DFT results

OH-terminated α-cristobalite SiO2(101), 4.9 single SiOH/nm², reaction O-Hf(C5H5)(NMe2)(OH)* + H2O → O-Hf(C5H5)(OH)2* + HNMe2 (co-reactant's ligand exchange; following O-H* + HfCp(NMe2)3 → O-Hf(C5H5)(NMe2)2* + HNMe2 and then O-Hf(C5H5)(NMe2)2* + H2O → O-Hf(C5H5)(NMe2)(OH)* + HNMe2; the grafted Hf is bonded to one O of the surface), 1.63 nm² surface cell by r²SCAN+rVV10 => TS distance between the Hf and O atoms that become bonded 2.24 Å, TS distance between the H and O atoms that become bonded 1.76 Å, TS distance between the H and N atoms that become bonded 1.55 Å, R(O-H) in the transition-state geometry, shorter of the two bonds broken 0.98 Å, transition-state interatomic distance of the O–H bond broken in the reaction, larger of two values 1.07 Å, transition-state interatomic distance of the Hf–N bond broken in the reaction 2.20 Å
bare ZrO2(-111) in the monoclinic phase, reaction Hf(NEtMe)4 → Hf(NEtMe)3* + NEtMe* (dissociative adsorption), 1.33 nm² surface cell by r²SCAN+rVV10 (remark: crowded by its periodic images) => TS distance between the Hf and O atoms that become bonded 2.08 Å, TS distance between the N and Zr atoms that become bonded 2.22 Å, transition-state interatomic distance of the Hf–N bond broken in the reaction 3.56 Å, lower bound on ν_imag at the transition state 83 cm^-1
a-HfO2 slab with 6.7 surface OH per nm², reaction HfCl4 → HfCl3* + Cl*, 1.19 nm² supercell by r²SCAN+rVV10 (remark: one patch of a glass that a learned potential made) => Hf–O separation at the saddle point for the bond that forms 2.09 Å, Cl–Hf separation at the saddle point for the bond that forms 2.53 Å, Hf–Cl separation at the saddle point for the bond that breaks 3.06 Å, TS imaginary frequency (lower bound) 54 cm^-1
clean W(110) surface, reaction Hf(OiPr)4 → Hf(OiPr)3* + OiPr* (Hf(OiPr)4 = tetraisopropoxohafnium), 1.48 nm² supercell by r²SCAN+rVV10 => Hf–O separation at the saddle point for the bond that breaks 3.37 Å, TS imaginary frequency (lower bound) 111 cm^-1